Calculated properties

Calculations on O7P2Rh in No. 4 with r2SCAN yield a maximum local magnetic moment of 0.47 μB, a saturation magnetic polarisation Js of 0.00 T and an energy change from FM to the most stable non-FM ordering of -1.5 meV per magnetic atom.

Calculations on Cl3Mo in No. 52 with r2SCAN+U+rVV10 yield a maximum local magnetic moment of 2.11 μB, a saturation magnetic polarisation Js of 0.00 T and an energy change from FM to the most stable non-FM ordering of -53 meV per magnetic atom.

With r2SCAN, we obtain for CoKN in No. 194 a maximum local magnetic moment of 1.89 μB, a saturation magnetic polarisation Js of 0.00 T and an energy change from FM to the most stable non-FM ordering of -365.3 meV per magnetic atom.

Calculations on Cl4CoK2 in No. 11 with r2SCAN yield a maximum local magnetic moment of 2.48 μB, a saturation magnetic polarisation Js of 0.00 T and an energy change from FM to the most stable non-FM ordering of 0.0 meV per magnetic atom.

With r2SCAN+U, we obtain for F4LiNi in No. 5 a maximum local magnetic moment of 1.74 μB, a saturation magnetic polarisation Js of 0.00 T and an energy change from FM to the most stable non-FM ordering of -1 meV per magnetic atom.

With r2SCAN, we obtain for BMgRu6Zr in No. 216 a maximum local magnetic moment of 0.20 μB, a saturation magnetic polarisation Js of 0.14 T, an absolute spin polarisation at the Fermi level of 18 % and an energy change from FM to the most stable non-FM ordering of 1 meV per magnetic atom.

With r2SCAN, we obtain for Gd3Pd2P4 in R-3m a maximum local magnetic moment of 7.02 μB, a saturation magnetic polarisation Js of 0.00 T, an absolute spin polarisation at the Fermi level of 0.0 % and an energy change from FM to the most stable non-FM ordering of -7 meV per magnetic atom.

Calculations on ClCoO4Sr3 in No. 99 with r2SCAN+U yield a maximum local magnetic moment of 2.72 μB, a saturation magnetic polarisation Js of 0.00 T and an energy change from FM to the most stable non-FM ordering of -248 meV per magnetic atom.